First-principles data

Within rev-vdW-DF2, a nanosheet of PtNb2S6 (No. 12) (layer count 1) is found to have a calculated bandgap of 0.00 eV.
Within PBEsol, CsCdBr2Cl (No. 123) is found to have a calculated bandgap of 0.90 eV.
Within HSE06, a (0 1 0)-oriented surface of RbBr2Cl (No. 8) (10.2 Å thick layer) is found to have a calculated bandgap of 3.12 eV.
The (010) surface of FeF2 (Pbcn) (11.5 Å film) was studied in BEEF-vdW (remark: not the ground state; doubtful: so small a gap may close between the k-points), where its calculated bandgap equals 0.03 eV.
A (0 0 1)-oriented surface of YCu3P2 (No. 12) (19.0 Å thick layer) was studied in HSE06, where its calculated bandgap equals 0.00 eV.
A nanosheet of ordered MoTeSe0.5S0.5 was studied in GW (G0W0@PBE), where its calculated bandgap equals 2.00 eV.
Within HSE06, a (1 0 0)-oriented surface of V5Cr4 (No. 139) (8.7 Å thick layer) is found to have a calculated bandgap of 0.00 eV.
A (101) slab of Pd4Ag3 (slab thickness ca. 8 Å, Miller indices {771} in the underlying cubic lattice, Zn substitution at the outermost Ag positions) was studied in HSE06, where its calculated bandgap equals 0.00 eV.